Calculated properties

BaBiAlS4 [P21/m] | r2SCAN+rVV10 shifted to the HSE06 gap | refractive index at 589 nm (along b): 2.68 | refractive index at 589 nm (perpendicular to the bc plane): 2.76 | refractive index at 589 nm (along c): 2.80
TiCeF₆ [Immm] | r2SCAN+U shifted to the HSE06 gap | refractive index at 589 nm (along a): 1.44 | refractive index at 589 nm (along b): 1.44 | refractive index at 589 nm (along c): 1.45